Computed values

1. tetragonal AlGa2Zr (100) surface in I-4m2, thickness t = 3.9 Å: r²SCAN+SOC (remark: doubtful) electronic density of states near the Fermi level (within about 0.2 eV) 0.437 states/eV per atom
2. CaScAu4 in P4/mmm, (101) surface, 13.3 Å film: TM electronic density of states near the Fermi level (within about 0.2 eV) 0.510 states/eV per atom